Computed values

At the r²SCAN with a full core hole level, an O atom (neighbours Ga at 1.86 Å (which has 4 O), Zn at 1.92 Å (4 O), In at 2.15 Å (5 O); 2.91 Å from the defect) at an O vacancy (charge 0; the missing O was bonded to 3 In; nearest metals In at 1.7 Å, In at 2.0 Å, In at 2.3 Å, Ga at 3.0 Å and Ga at 3.5 Å) in In-Ga-Zn oxide (amorphous, 3:2:1 metal atomic ratio) (1 eV broadening, energy scale calibrated to ZnO's measured peak) (remark: not checked against measurements; a learned potential made the glass) shows a maximum cross-section σ<sub>max</sub> of the 1st of 2 O K-edge absorption peaks of 1.16 Mb and a maximum cross-section σ<sub>max</sub> of O K-edge absorption peak 2 of 2 of 0.47 Mb.
At the rev-vdW-DF2 with HSE06 band edges level, interstitial Co in luzonite Ga3AlAs4 (space group P-43m) (an ordered alloy, with the pure elements as reservoirs) (remark: a lower state may be missing; not checked against measurements) shows a defect formation energy at mid-gap of 2.23 eV and an equilibrium charge state for a mid-gap Fermi level of 1 e.
At the optB88-vdW//rev-vdW-DF2 level, MoHCp(CO)3 adsorbed on Mo(110) precovered with 9.1 CO per nm² (1.75 nm² cell) (remark: the same calculation in rev-vdW-DF2 missed its lab check on clean surfaces; an adsorbed state may be short-lived; it may split as it lands) shows a ΔΔE_ads vs. clean surface (positive = weaker binding) of 1.25 eV.
According to r²SCAN+rVV10, the reaction O-H* + Hf(NEtMe)4 → O-Hf(NEtMe)3* + HNEtMe (first ligand exchange) on a-Ta<sub>2</sub>O<sub>5</sub> (4.7 OH/nm²) (1.27 nm² cell) (remark: one patch of a glass that a learned potential made) has a new Hf-O bond length in the product of 2.12 Å.
At the HISS level, the N_O substitutional defect near the amorphous SiO<sub>2</sub>–amorphous InGaZnO<sub>4</sub> interface, model 2 (3.5 Å into the amorphous InGaZnO4 from interface 2) (remark: one site in one model; shallow levels aren't counted; includes a wider rearrangement of the stack; a more oxidized form may be more stable; a charge that is stable in HSE06 wasn't tried in r2SCAN; its depth differs with its charge) shows a preferred charge state for a Fermi level at the valence band top of amorphous InGaZnO<sub>4</sub> of 5 e and a stable defect charge for the Fermi level at the bottom of the conduction band of amorphous InGaZnO<sub>4</sub> of -1 e.
According to DFT (r2SCAN), Cd_In at the P core of the 90° Shockley partial dislocation in InP (indium phosphide) (space group F-43m, no. 216) (Burgers vector 1/6⟨112⟩, line along ⟨110⟩, glide plane (111), core structure: glide set, with the double-period reconstruction, one defect per 16.7 Å of line) (remark: this method missed its lab check in Si; includes the potential of a charged line, which depends on the cell) has a segregation energy to the dislocation with E<sub>F</sub> at VBM + 0.49 eV, sign chosen so that positive means attraction of 0.59 eV and a segregation energy to the dislocation with E<sub>F</sub> at VBM + 1.03 eV, sign chosen so that positive means attraction of 0.59 eV.
According to rev-vdW-DF2, Si<sub>3</sub>H<sub>8</sub>(ads) → SiH<sub>3</sub>SiH<sub>2</sub>SiH<sub>2</sub>(ads) + H(ads) on TiSi<sub>2</sub>(111) (C54 phase, Si termination, I precoverage 5.9 nm⁻²) (1.36 nm² cell) (remark: this method missed its lab check on clean surfaces' barriers; the layer has a lower arrangement that the search missed; the layer rearranges into a higher form than its reference, and a lower one may exist; it binds differently on the clean surface) has a ΔΔE_TS (covered − clean, each vs. gas phase) of 0.77 eV.
According to rev-vdW-DF2, the dissociation of adsorbed CH<sub>3</sub>CH<sub>2</sub>I into adsorbed C<sub>2</sub>H<sub>5</sub> and I on Ru(0001) at an EtCp precoverage of 1.9 nm⁻² (1.59 nm² cell) (remark: further bonds break past the saddle) has a r(C···I) of the scissile bond in the transition structure of 2.66 Å, a ν‡ (magnitude of the imaginary frequency, fixed slab) of 58 cm^-1, a q<sub>ads</sub>(TS), net Bader charge of -0.15 e and a ZPE correction to the forward barrier of -0.07 eV.
According to harmonic transition-state theory on optB88-vdW//rev-vdW-DF2, the elementary step Ni(CH<sub>2</sub>CHCH<sub>2</sub>)<sub>2</sub>* → Ni(CH<sub>2</sub>CHCH<sub>2</sub>)(CH<sub>2</sub>CHCH)* + H* on the Si termination of NiSi<sub>2</sub>(111) at 7.8 nm⁻² Cl precoverage (1.15 nm² cell) (remark: the same calculation in rev-vdW-DF2 missed its lab check on clean surfaces' barriers; the surface itself rearranges; the layer rearranges into a higher form than its reference, and a lower one may exist; may be too fast, as any rise to the separated fragments isn't counted) has a log10 of the reactive uptake coefficient at 300 °C, excluding site blocking by the layer of -16.4.
At the r²SCAN ΔSCF on r²SCAN+rVV10 geometries level, a surface Cu atom (bonded to O; 3.0 Å below the adsorbate-free surface's top heavy atom; one of 3 alike) beside reacted GaEt3 (split into C4H10Ga (on O) and C2H5CuO (with CuO from the slab, with no bond to the surface)) on clean Cu<sub>2</sub>O(111) slab (coverage 0.81 per nm²) (remark: its lab check passed, but had no case like this; another termination may be more stable; the surface is metastable, as it has a lower form; includes a rearrangement of the slab; other products may be lower; less sure for a transition metal in a compound) shows an E<sub>B</sub>(Cu 2p3/2) − E<sub>B</sub>(substrate Cu 2p3/2) of -0.04 eV, a Cu 2p3/2 CLS in the initial-state approximation, relative to the substrate peak of -0.16 eV and a final-state (screening) contribution to the Cu 2p3/2 binding energy shift from the substrate line of 0.12 eV.
According to hybrid DFT (HSE06), a substitutional phosphorus impurity at the sulfur site (P<sub>S</sub>) in zinc-blende ZnS (net spin 0 μB at charge +3 and 1 μB at charge +2) (remark: it has rearranged away from the named sites; one charge is never the lowest (negative U); one vibration describes it poorly; such values missed their lab check) has an effective mode energy in charge state +3, one-dimensional +3/+2 configuration coordinate of 32 meV, a S<sub>HR</sub> in charge state +2, from the geometry of charge state +3 of 100, an effective mode energy in charge state +2, one-dimensional +3/+2 configuration coordinate of 22 meV and an emission FWHM at 0 K for electron capture in charge state +3 of 0.33 eV.
According to r²SCAN-D4/SMD//B3LYP-D4, Si(SiH<sub>3</sub>)F<sub>2</sub>-H + HF + H<sub>3</sub>O⁺ (aq), Si-H bond cleavage (Si cluster) (3 further explicit waters, etchant at 1 mol/L, its parts already together, associative path) (remark: this method missed its lab check; the change with temperature is unreliable) has a log10 of the per-bond transition state theory rate in s⁻¹ at 80 °C with 1 M preformed etchant complex of 4.1.
According to r²SCAN+rVV10, the reaction Si-O + HCl → Si-Cl + H-O of one molecule with one Si-O bond in a-MgSiO<sub>3</sub> (at one 1.6 Å bond picked as typical, with the attacked Si bonded to 4 O, and the leaving O to 1 Si and 2 Mg at angles of 103° and 137° to the bond, before the molecule comes) (remark: a learned potential made the glass) has a net Bader charge of the silicon atom under attack of 3.22 e and a Bader charge of the leaving oxygen of -1.62 e.
At the PBEsol (partly with r²SCAN force constants) + T-matrix and Boltzmann transport level, B on O's site in bixbyite In2O3 (space group Ia-3) (charge +5, B relaxed off the site, like an interstitial beside a vacancy, no free-carrier scattering) (remark: the same calculation in r2SCAN missed its lab check on dopants that give free carriers; the defect's scattering is probably a little low; rough, as it's largely extrapolated to long waves) shows a κ<sub>L</sub> at room temperature with 1 × 10²¹ defects/cm³ of 3.94 W m-1 K-1.
According to HSE06 on r²SCAN+rVV10 geometries, wz-BeO with a cation-site Zn concentration of 25% (stress-free, one quasi-random Be36Zn12O48 cell, lowest unconstrained path found for polarization reversal in 48 formula units) has a calculated energy band gap (at the transition state) of 5.80 eV.
At the hybrid DFT (HSE06) level, P on Si's site next to a vacancy of Si in α-quartz SiO2 (space group P3221) (in its lowest form at each charge) (remark: depends on the cell's size; the supercell may bias an open shell's anisotropy; not checked against measurements) shows an ε(+1/0) − E<sub>VBM</sub> at ΔV/V = -1.5% (hydrostatic) of 2.607 eV, an ε(+1/0) − E<sub>VBM</sub> at ΔV/V = +1.5% (hydrostatic) of 2.521 eV, a Fermi level above E<sub>V</sub> at which the stable charge state changes between +1 and 0, with -2% biaxial strain in the (001) plane of 2.591 eV, a defect level E(+1/0) − E<sub>v</sub> in the most stable orientation, uniaxially stressed along [100] to -1% strain of 2.574 eV and a defect level E(+1/0) − E<sub>v</sub> in the most stable orientation, uniaxially stressed along [100] to +1% strain of 2.574 eV.